Task: estimate the r2SCAN result for Si, doped with 10^16.95 cm⁻³ Zn and 10^16.56 cm⁻³ P, grown at 1015 °C.
Answer: log₁₀(p/cm⁻³) 16.71 and dopant supersaturation 0.128 eV

Q: What does DFT-r2SCAN give for Al₁₂Pt(061) (space group Cmmm)?
A: The workfunction is 4.19 eV.

Task: estimate the r2SCAN+rVV10 result for ClO₃PbV (space group Pca2₁).
Answer: E_f -2.10 eV atom⁻¹

Q: What does PBEsol give for Si: silicon with 2 C, 1 N and 1 H added, and 1 Si removed, structure 6b2d71?
A: The energy relative to the starting structure is 1.05 eV.

Task: estimate the vdW-DF3-opt2 result for As₄BrNaO₆ (space group R3m).
Answer: total magnetic moment per atom 0.00 μB/atom

Task: estimate the DFT-r2SCAN result for the (110) face of tiemannite (mercuric selenide).
Answer: surface formation energy 0.19 J/m²

Experiment gives USi2 (P6/mmm) a density of 9.25 g/cm³ (β, hexagonal, X-ray).
Q: What does DFT-PBE give for beta-USi2 (space group P6/mmm)?
A: The theoretical density is 9.04 g/cm^3, the E_compound − E_competing phases is 40 meV per atom, the cohesive energy (E_coh) is 5.46 eV atom⁻¹ and the D(EF) is 1.74 per eV per atom.

Q: What does r2SCAN+rVV10 (on a learned potential's structures, which DFT didn't relax again where its forces were small, with any size correction from that potential's own relaxations) give for Ag₂BeBr₄ (space group Fd-3m) (ion: Ag, by: vacancy, directions: 3)?
A: The silver vacancy migration energy for three-dimensional diffusion is 0.15 eV.

Q: What does PBEsol with a tuned U give for a hole carrier in the corundum phase of Ga₂O₃ with applied lattice strains of −1% and +1%?
A: The polaron binding energy is 0.502 eV, the migration barrier is 0.407 eV and the optical trap depth is 2.14 eV.

Task: estimate the DFT-HSE06 result for CsF₃MoO₂ (space group Imma).
Answer: computed energy gap 5.15 eV

Q: What does DFT-HSE06 give for LaLuS₂Se (space group Pnma)?
A: The computed energy gap is 2.43 eV.

Task: estimate the HSE (33% exact exchange) defect energies in mass action result for ZnSe, doped with 10^19 cm⁻³ Li, grown at 1000 °C with anion share 1 (remark: in holes, at the solubility limit).
Answer: log10 of the doping limit in cm⁻³ 18.57